Computed values

dissociative electron attachment to gas-phase BF2Br yielding BFBr⁻ + F / CCSD(T)//ωB97X-D3(BJ) (remark: not checked against measurements) / thermodynamic threshold (T = 0 K) 5.46 eV
the gas-phase dissociative electron attachment e⁻ + LaCl2(OiPr) → LaCl2 + OiPr⁻ / r2SCAN-D4//ωB97X-D3(BJ) (remark: not checked against measurements) / thermodynamic threshold (T = 0 K) 3.15 eV
gas-phase ion-pair formation e⁻ + InBr3(NHMe2) → InBr2(NHMe2)⁺ + Br⁻ + e⁻ / r2SCAN-D4//ωB97X-D3(BJ) (remark: not checked against measurements) / thermodynamic threshold (T = 0 K) 6.84 eV
MoHCl2 + Cl⁻ channel of DEA to gaseous MoHCl3 / CCSD(T)//ωB97X-D3(BJ) (remark: not checked against measurements) / thermodynamic threshold (T = 0 K) 0.35 eV
gas-phase DEA channel BCl2(O2CH) + e⁻ → BCl2 + O2CH⁻ / PBE0-D3(BJ)//ωB97X-D3(BJ) (remark: not checked against measurements) / thermodynamic threshold (T = 0 K) 2.02 eV
VH + H⁻ channel of DEA to gaseous VH2 / ωB97M-V//ωB97X-D3(BJ) (remark: not checked against measurements) / thermodynamic threshold (T = 0 K) 1.78 eV
the gas-phase dissociative ionization e⁻ + SiMe3Et → SiMe2Et⁺ + CH3 + 2 e⁻ / PBE0-D3(BJ)//ωB97X-D3(BJ) (remark: not checked against measurements) / thermodynamic threshold (T = 0 K) 9.94 eV
the gas-phase dissociative ionization e⁻ + GeF3I → GeF2I + F⁺ + 2 e⁻ / ωB97M-V//ωB97X-D3(BJ) (remark: not checked against measurements) / thermodynamic threshold (T = 0 K) 22.47 eV